Simulation summary

With harmonic transition-state theory on r2SCAN+rVV10//rev-vdW-DF2, we obtain for HCOOH* decomposition to CHOH* + O* over Ir(111) in the presence of coadsorbed ethylcyclopentadienyl (EtCp) at 1.9 nm⁻² (lateral cell area: 1.61 nm²) (remark: the same calculation in rev-vdW-DF2 missed its lab check on clean surfaces' barriers) a log10 of the forward rate constant in s⁻¹ at 200 °C of 3.7, a log10 of the forward rate constant in s⁻¹ at 300 °C of 4.8, a log10 of the forward rate constant in s⁻¹ at 400 °C of 5.6 and a log10 of the reverse reaction rate per site in s⁻¹ at unit coverages and 300 °C of 6.8.

With harmonic transition-state theory on RPBE//rev-vdW-DF2, we obtain for the reaction Rh(acac)(cod)* → Rh(cod)* + acac* on Rh(111) precovered with 23.5 B per nm² (1.57 nm² cell, acac: acetylacetonate, cod: 1,5-cyclooctadiene) (remark: the surface itself rearranges; an adsorbed state may be short-lived; the layer has a lower arrangement that the search missed; the barrier may be far too high, as the path may not begin at the reactant's lowest pose; the saddle has no imaginary mode on a rigid slab; the search may have missed a lower arrangement of the layer; DFT didn't follow the whole path; the saddle is mainly another motion than the bond's breaking; may be too fast, as any rise to the separated fragments isn't counted) a log10 of the forward rate constant in s⁻¹ at 200 °C of 8.9, a log10 of the forward rate constant in s⁻¹ at 300 °C of 9.6 and a log10 of the forward rate constant in s⁻¹ at 400 °C of 10.1.